{"compound": "amorphous indium gallium zinc oxide with an atomic ratio of In:Ga:Zn = 2:1:3", "system": "Zn atom (bonded to 4 O; 3.19 Å from the defect) at interstitial H (charge +1; as a hydroxyl; nearest metals Zn at 2.2 Å, Zn at 2.4 Å, Zn at 2.4 Å, Zn at 2.5 Å and Zn at 3.2 Å)", "method": "HSE06 on r2SCAN geometries", "remark": "such values missed their lab check; a learned potential made the glass; includes a lasting rearrangement of the glass", "⁶⁷Zn C_Q [MHz]": -14.9}
{"compound": "cubic Si", "space_group": "No. 227", "system": "perfect 60° dislocation with an interstitial As at its core,, Burgers vector 1/2⟨110⟩, line along ⟨110⟩, glide plane (111), core structure: glide set, with a 5/7 ring and its core atoms paired along the line, one defect per 15.4 Å of line", "method": "r²SCAN", "remark": "this method missed its lab check", "binding energy to the dislocation (positive = attractive) at a Fermi level 0.21 eV above the VBM [eV]": 3.07, "binding energy to the dislocation (positive = attractive) at a Fermi level 0.34 eV above the VBM [eV]": 2.94}
{"compound": "hexagonal La₂O₃", "system": "Al–vacancy defect pair (AlLa–VO), charge 0, at a 4-fold site of O, C1 but nearly Cs symmetry, local vibrational mode: the 2nd highest of 2", "method": "r²SCAN", "remark": "may lie within the host's longitudinal optical band", "fraction of the mode's kinetic energy on an O atom 1.85 Å from the defect's Al (largest fraction among 3 such atoms)": 0.41, "mode kinetic energy fraction on the defect Al": 0.26, "fraction of the mode's kinetic energy on an O atom 1.85 Å from the defect's Al (2nd largest fraction among 3 such atoms)": 0.09, "fraction of the mode's kinetic energy on an O atom 1.85 Å from the defect's Al (3rd largest fraction among 3 such atoms)": 0.05, "angle between the c axis and the displacement of the defect Al atom [deg]": 82}
{"compound": "amorphous In-Zn oxide (In:Zn = 2:1)", "system": "O atom (bonded to 4 In; 2.84 Å from the defect) at an O vacancy (charge +2; the missing O was bonded to 3 In; nearest metals In at 2.4 Å, In at 2.5 Å, Zn at 2.8 Å, In at 3.2 Å and In at 3.4 Å)", "method": "r²SCAN", "remark": "not checked against measurements; a learned potential made the glass; without the cell's charged background, about 0.2 eV higher per unit of positive charge; with the core hole its sign may differ", "initial-state O 1s core-level binding energy shift relative to the O average in the defect-free film [eV]": 0.49, "ΔEB(O 1s, initial state) with respect to the same site in the defect-free cell [eV]": 0.40}
{"compound": "aqueous conversion of [Cd(C2H5O7P2)(H2O)4]⁻ (octahedral, singlet, ligand bound by 2 phosphoryl O, protonated at alcohol O and phosphoryl O) to [Cd(C2H5O7P2)(H2O)5]⁻ (capped trigonal prismatic, singlet, ligand bound by 2 phosphoryl O, protonated at alcohol O and phosphoryl O)", "system": "balanced by liquid water; ligand, in any protonation state: 1-hydroxyethane-1,1-diphosphonate", "method": "LC-ωPBE-D3(BJ)/SMD//B3LYP-D4 with no outer waters", "remark": "not checked against measurements", "standard Gibbs energy change (ΔG°, 25 °C) [kJ/mol]": 16.9}
{"compound": "layered hexagonal GaN co-doped with 16.7 cat% Be and 16.7 cat% Ge, held flat", "system": "stress-free, one quasi-random Ga32Be8Ge8N48 cell", "method": "r²SCAN", "remark": "not checked against measurements", "energy above the wurtzite phase [meV per formula unit]": 470.1}
{"compound": "hydroxylated (0001) surface of α-Al₂O₃ with a bridging OH density of 15.3 nm⁻²", "system": "C atom (in CH3In; bonded to 3 H and In) of the adsorbed product of the step O-H* + O-InMe2* → (O)2InMe* + CH4 (earlier: InMe3 binds at O-H and loses Me as CH4), coverage 0.73 per nm²", "method": "PBEsol ΔSCF on r2SCAN+rVV10 geometries", "remark": "its lab check passed, but had no case like this; the product may have lower forms", "C 1s core-level binding energy (CLBE, from the surface's pre-adsorption vacuum level, aligned to one measured peak) [eV]": 288.64}
{"compound": "Mo3Si", "space_group": "Pm-3n", "system": "interstitial S, most stable site, S next to 1 Si and 4 Mo, host Si displaced off the lattice sites, S taken from H2S with release of H2", "method": "r²SCAN", "remark": "not checked against measurements", "energy of solution ΔE_sol (ZPE not included) [eV]": 5.88, "dissolution energy including zero-point vibrational energy [eV]": 5.82}
{"compound": "Cl-covered Ge(001)-2×1", "system": "reaction Si2H6(g) + Cl* → SiH3* + SiH3Cl(g) (exchange with a surface group; the two bonds swap partners) at a surface Sn atom next to Ge, 2.56 nm² cell", "method": "HSE06-D3(BJ)//r2SCAN+rVV10", "remark": "not checked against measurements", "adsorption energy before reaction, E(adsorbed) − E(separated) [eV]": -0.42, "E(separated products) − E(separated reactants) [eV]": -0.74, "ΔE_rxn from the separated reactants to the adsorbed products, prior to desorption [eV]": -0.89, "energy cost of desorbing the gaseous product from the surface [eV]": 0.15}
{"compound": "bare (111)-oriented platinum surface", "system": "surface Pt atom (bonded to H and 9 Pt; level with the adsorbate-free surface's top heavy atom; one of 3 alike) beside the adsorbed product of the step SiH4 → SiH3* + H*, coverage 0.94 per nm²", "method": "r2SCAN+rVV10", "remark": "the program warned about the relaxation's electronic state; the product may have lower forms", "Pt–H bond length [Å]": 1.87, "d_min(Pt–Pt) [Å]": 2.74, "longest Pt–Pt bond length [Å]": 2.85}
{"compound": "a free-standing (210) film of 8 cation layers cut from antipolar orthorhombic (Pbca) HfO2", "system": "indexed on a 10.0 × 5.2 × 5.0 Å cell, with 3 H2O taken up on each face per 73 Å² cell", "method": "r2SCAN+rVV10", "remark": "not checked against measurements", "surface stress fxx (x along the 5.04 Å cell edge, tensile > 0) [N/m]": -1.38, "surface stress σs perpendicular to the 5.04 Å cell vector (negative if compressive) [N/m]": 0.56, "shear surface stress along the 5.04 Å cell edge (absolute value) [N/m]": 0.00}
{"compound": "elementary step *HCOOH → *CHOH + *O on Ir(211) in the presence of 1.6 adsorbed MeCp per nm²", "system": "1.82 nm² cell", "method": "rev-vdW-DF2", "O–C distance in the transition state, breaking bond [Å]": 1.98, "TS imaginary mode frequency with a frozen slab (absolute value) [cm-1]": 384, "net atomic Bader charges summed over the adsorbate in the transition state [e]": -0.58, "zero-point vibrational energy correction to the forward reaction barrier [eV]": -0.04}
{"compound": "amorphous indium gallium zinc oxide with an atomic ratio of In:Ga:Zn = 5:1:6", "system": "O atom (of those within 4 Å) whose 1s level changes most at an O vacancy (charge 0)", "method": "r2SCAN with a full core hole", "remark": "such values missed their lab check; a learned potential made the glass; some sites may ionize in a larger cell; some sites include a lasting rearrangement of the glass", "onset energy of oxygen K-shell absorption (0.25 Mb crossing, 1 eV spectral broadening, calibrated with the measured ZnO peak, average of the 5 atoms with bonds to 1 In and 3 Zn) [eV]": 531.69, "site-averaged O K-edge XANES centroid (26 sites, range 528–548 eV, broadening 1 eV, aligned to the experimental ZnO peak) [eV]": 538.38, "normalized first moment of the O K-edge XAS over 528–548 eV (1 eV broadening, energy axis aligned to the experimental ZnO peak, lowest of 26 sites) [eV]": 537.83, "normalized first moment of the O K-edge XAS over 528–548 eV (1 eV broadening, energy axis aligned to the experimental ZnO peak, highest of 26 sites) [eV]": 538.81, "1σ(E_centroid) for O K-edge XAS over 26 sites [eV]": 0.23, "O K-edge XAS centroid (528–548 eV, 1 eV broadening, calibrated to the measured ZnO peak), averaged over the 3 sites bonded to 1 Ga and 3 Zn [eV]": 538.55}
{"compound": "zinc blende ZnS", "space_group": "No. 216", "system": "Ag–vacancy defect pair (AgZn–VS), in its lowest form at each charge", "method": "DD-r2SCAN", "remark": "not checked against measurements", "defect relaxation volume in charge state -1 at EF = E_VBM [Å^3]": -23.5, "relaxation volume (charge state -1, electron reservoir at the CBM) [Å^3]": -33.4, "∂E^f/∂ε_biax, (001) plane, tensile ε > 0, q = -1, EF = VBM [meV/%]": 94, "dE_f/dε for uniaxial stress ∥ [110] (ε > 0 in tension, q = -1, EF = E_VBM, min. over orientations) [meV/%]": 41, "max. dE_f/dε over orientations (uniaxial stress ∥ [110], tensile ε > 0, q = -1, EF = E_VBM) [meV/%]": 55}
{"compound": "monoclinic ZrO₂", "system": "Al–C defect pair (AlZr–CO), charge +2, spin 1/2, on the O site with 3 Zr at a mean 2.09 Å, about C1 symmetry, nucleus: Zr with 6 O at 2.02 to 2.29 Å and 1 C at 2.63 Å, 2.63 Å from the atom with the most spin", "method": "HSE", "remark": "the isotropic part is numerically unsure by about 3 MHz; the isotropic part lacks core polarization", "zirconium-91 principal hyperfine coupling (smallest in magnitude) [MHz]": -6.85, "intermediate-magnitude principal value of the ⁹¹Zr hyperfine tensor [MHz]": 13.6, "A(⁹¹Zr) principal value (largest in magnitude) [MHz]": 20.5}
{"compound": "clean Ge(100)-p(2×2) with buckled dimers", "system": "band of the wag of CH2 bonded to C and N (mixed with the umbrella of CH3 bonded to C; 4 modes per cell) at the reacting site after the step Hf(NEtMe)4 → Hf(NEtMe)3* + NEtMe*, 1.3 nm² cell", "method": "r2SCAN+rVV10", "remark": "not checked against measurements; the product may have lower forms", "absolute IR intensity A per cell (E-field perpendicular to the surface) [km/mol]": 5.6}
{"compound": "AlN", "system": "Se replacing N (SeN), net spin 0 μB at charge +1 and 1 μB at charge 0", "method": "r2SCAN + one-dimensional multiphonon theory with HSE06 coupling", "remark": "from an extrapolated curve; such values missed their lab check badly, and real capture can be far faster", "σn (direct multiphonon, 300 K, q = +1) [cm²]": 6.2e-15}
{"compound": "cubic diamond (Fd-3m) with 0.781% substitution of C by Ga (dopant density 1.4×10²¹ cm⁻³)", "system": "periodic array of neutral dopants, at the undoped r2SCAN lattice, no spin-orbit coupling", "method": "HSE06 on r2SCAN geometries", "remark": "not checked against measurements; its carriers are neither clearly free nor bound; the valence band edge is ill-defined", "computed mean energy of the in-gap dopant band (majority spin, VBM = 0) [eV]": 0.13, "computed in-gap impurity band minimum above the VBM (majority spin) [eV]": -0.05, "computed energy above Ev of the top of the majority-spin impurity band in the band gap [eV]": 0.42, "occupation of the spin-up (majority) impurity band in the bandgap [%]": 100, "Ga character of the majority-spin in-gap impurity band [%]": 18, "proportion of the impurity-induced majority-spin gap states on the gallium atom's nearest neighbours [%]": 26}
{"compound": "gaseous GeMe3(Me-amd)", "system": "name: (N,N'-dimethylacetamidinato)trimethylgermane", "method": "G0W0@ωB97X-D3(BJ)//ωB97X-D3(BJ)", "ionisation energy of occupied level 13, counted from the highest, degenerate levels grouped [eV]": 15.6, "ionisation energy of occupied level 14, counted from the highest, degenerate levels grouped [eV]": 16.0, "ionisation energy of occupied level 15, counted from the highest, degenerate levels grouped [eV]": 16.3, "ionisation energy of occupied level 16, counted from the highest, degenerate levels grouped [eV]": 17.8}
{"compound": "an intermediate of the gas-phase ligand exchange MoOF4 + BCl3 → MoOClF3 + BCl2F", "system": "singlet, with both the old and the new bonds", "method": "r2SCAN-D4//ωB97X-D3(BJ)", "remark": "not checked against measurements", "H(298 K) − ΣH(free reactants, 298 K) [kJ/mol]": 3.9}
{"compound": "amorphous In-Ga-O with In:Ga = 3:1", "system": "In atom (bonded to 6 O; 2.66 Å from the defect) at interstitial H (charge -1; as a hydroxyl; nearest metals Ga at 2.4 Å, In at 2.4 Å, In at 2.5 Å, In at 2.7 Å and In at 3.5 Å)", "method": "HSE06 on r2SCAN geometries", "remark": "such values missed their lab check, which had only other elements; a learned potential made the glass; metals trap two of the electrons, and in HSE06 such forms are almost never as stable as charge +1; includes a lasting rearrangement of the glass", "¹¹⁵In C_Q [MHz]": 214}
{"compound": "N vacancy with 2 H atoms added near the interface between Si₃N₄ and Si(001)", "system": "0.3 Å into the amorphous Si3N4 from interface 1", "method": "HISS", "remark": "one site in one model; the carrier is trapped on other atoms nearby; the defect moves or rebonds away from this site; not checked against measurements", "ΔE_pass (molecular H₂ reference, EF at Si midgap, negative if exothermic) [eV]": -3.61}
{"compound": "gas-phase ligand exchange between MoHCl₄ and SiH₄ to form MoH₂Cl₃ and SiH₃Cl", "method": "ωB97M-V//ωB97X-D3(BJ) (ωB97X-V for some structures)", "Eckart tunneling coefficient of the highest-lying transition state at 100 °C": 1, "Eckart tunneling coefficient of the highest-lying transition state at 200 °C": 1, "Eckart tunneling coefficient of the highest-lying transition state at 300 °C": 1, "Eckart tunneling coefficient of the highest-lying transition state at 400 °C": 1}
{"compound": "Al migration along the N-terminated Ir(111)/TiN(111) coincidence interface", "system": "matched at 16:13 surface cells, rotated by 13.9°, TiN strained by 0.8% and 0.8%", "method": "r²SCAN", "remark": "this method missed its lab check; an idealized interface", "energy of substitutional Al above the most favourable Al configuration there [eV]": 0.00, "energy of the Al–vacancy complex on Ir sites above the most stable Al configuration there [eV]": 0.71, "E(Al interstitial or interstitialcy) − E(most stable Al state there) [eV]": 0.17}
{"compound": "initially clean Rh(100) after adsorption of 7.0 Cl atoms per nm²", "system": "reaction Cl(g) → Cl(surface), 1.15 nm² cell", "method": "r2SCAN+rVV10", "remark": "this method missed its lab check; its electronic state is in doubt; r2SCAN+rVV10's magnetism here may be an artefact", "mean energy of reaction for building up this coverage from zero [eV]": -3.78}
{"compound": "sinoite (Si₂N₂O)", "system": "Ni replacing Si (NiSi), charge -2, spin 1, about C1 symmetry, nucleus: Si with 1 O at 1.65 Å and 3 N at 1.65 to 1.75 Å, 3.04 Å from the atom with the most spin", "method": "PBEsol on HSE06 geometries", "N↑ − N↓ in the atom's Voronoi cell [electrons]": 0.008}
{"compound": "the gas-phase protolysis Sc(MeCp)3 + CH3OH → Sc(CH3O)(MeCp)2 + MeCpH", "system": "MeCpH: 1-methylcyclopentadiene", "method": "transition-state theory with Eckart tunneling on ωB97M-V//ωB97X-D3(BJ)", "remark": "this method missed its lab check on rates; overstated, as the saddle lies below the reactants", "log10(k∞/cm³ molecule⁻¹ s⁻¹) at 100 °C": -11.3, "log10(k∞/cm³ molecule⁻¹ s⁻¹) at 200 °C": -12.0, "log10(k∞/cm³ molecule⁻¹ s⁻¹) at 300 °C": -12.4, "log10(k∞/cm³ molecule⁻¹ s⁻¹) at 400 °C": -12.7}
{"compound": "non-crystalline HfO₂ layer over a non-crystalline Al₂O₃ underlayer", "system": "Hf atom (bonded to 1 H at 1.90 Å and 7 O at 2.00 to 2.73 Å; bonded to the added H; 1.1 Å into the amorphous HfO2 from the interface) at interstitial H (charge -1; 0.2 Å into the amorphous HfO2 from the interface) in a stack", "method": "HSE06 ΔSCF", "remark": "atoms' shifts narrowly missed their lab check; one small model of the interface; includes a wider rearrangement of the stack; the frozen core made Hf's shifts 21% too large in test molecules", "Hf 4f CLS vs. the same atom with the defect absent [eV]": -0.65}
{"compound": "low-cristobalite SiO₂(101) (single-silanol coverage: 4.9 nm⁻²)", "system": "band of the bend of OH bonded to Si (mixed with the Si-O stretch of OH bonded to Si; motion of the slab's own bonds; one mode per cell) at the reacting site before the step O-H* + Hf(MeCp)2Me(OMe) → O-Hf(MeCp)2Me* + MeOH, 1.6 nm² cell", "method": "GGA-PBEsol", "remark": "not checked against measurements; rough, from few k-points", "absolute IR intensity A per cell (E ∥ surface, both directions summed) [km/mol]": 130}
{"compound": "orthorhombic MgZnO₂", "space_group": "No. 26", "system": "Ni replacing Zn (NiZn), an ordered alloy", "method": "DD-RSH-CAM", "remark": "this charge state isn't settled", "nearest-neighbour distance dNN of Ni (neighbour: O), charge 0 [Å]": 1.99, "off-centre displacement of the Ni atom at charge 0 [Å]": 0.03}
{"compound": "H₂ adsorbed on H-precovered (20.5 nm⁻²) Al-terminated RuAl(100)", "system": "1.07 nm² cell", "method": "rev-vdW-DF2", "remark": "this method missed its lab check on clean surfaces", "adsorption energy, with more negative values meaning stronger binding [eV]": -0.37, "ΔE_ads relative to the clean surface (positive = weaker adsorption) [eV]": -0.32}
{"compound": "cubic Ga₇AlAs₈", "space_group": "No. 216", "system": "Cr replacing Ga (CrGa), an ordered alloy, on the 4a site with 4 As neighbours at a mean 2.46 Å", "method": "r2SCAN with HSE06 band edges", "remark": "this method missed its lab check", "upper limit of the stable charge-state range [e]": 1, "lowest charge state that is stable [e]": -1}